Computed values

crystal	space group	case	method	workfunction [eV]
AgCu$_{4}$Sm	F$\bar{4}$3m	(111) surface, outermost layer Sm, subsurface Cu	r2SCAN	2.85